Computed values

## CdHgMg4S2Te3Se (Cm), 1/1 superlattice
r2SCAN meta-GGA results
mean electron effective mass: 0.15 electron masses

## ZnSiSbAs (Pc), 2/2 superlattice
HSE06 hybrid DFT results
remark: doubtful
mean electron effective mass: 0.13 electron masses

## Ag2AlFeS4 (I-4)
MVS results
net magnetic moment: 0.6 μB per atom

## MoW (P4/mmm), 3 + 3 superlattice
OFR2 results
density of states within about 0.4 eV of the Fermi level: 0.564 states/eV per atom

## Sr3MgSe4 (P4/mmm)
DFT-LDA results
remark: doubtful: it includes the strain energy of another functional's geometry
formation energy: -1.8 eV per atom

## D022 NbAl3
MS-PBEl results
density of states within about 0.4 eV of the Fermi level: 0.172 states/eV per atom

## NaTbSe2 (R-3m)
HSE06 hybrid DFT results
calculated band gap: 1.1 eV

## CrIr3 (Pm-3m)
HSE06 hybrid DFT results
density of states within about 0.4 eV of the Fermi level: 0.497 states/eV per atom
spin polarisation near the Fermi level: 33.86 %
largest spin moment on one atom: 2.914 μB